NbOIBr2 (space group C2, no. 5) / r2SCAN+D3(BJ) / E_form: -1.62 eV/atom
RhMoZrHf (space group P4mm, no. 99) / MACE-MPA-0 (machine-learned potential) / E_form: -0.50 eV/atom
AgCa2Sb (space group Fm-3m, no. 225) / PBEsol / E_form: -0.70 eV/atom
KFeF6 (space group R-3m) / r2SCAN+rVV10 / E_form: -2.42 eV/atom
Al2AgLi (space group P4/mmm, no. 123) / PET-OMat-S (machine-learned potential) / E_form: -0.09 eV/atom
Y2Ag2Te3Se (space group Cm) / PBEsol / E_form: -0.99 eV/atom
Hf2ZrTiN2 (space group Amm2) / LDA (remark: doubtful: it includes the strain energy of another functional's geometry) / E_form: -1.53 eV/atom
RhMo (space group P4/mmm, no. 123) / PBEsol / E_form: -0.20 eV/atom
TaHfCa2Sb4 (space group P2/m, no. 10) / PBEsol / E_form: -0.54 eV/atom
AuCa2Sr (space group P4mm, no. 99) / TM (remark: doubtful: it includes the strain energy of another functional's geometry) / E_form: -0.29 eV/atom
ordered SrMgAuSi1.5Ge0.5 (space group C2, no. 5) / PBEsol / E_form: -0.54 eV/atom
RhTiZr2 (space group P4/mmm, no. 123) / r2SCAN / E_form: -0.41 eV/atom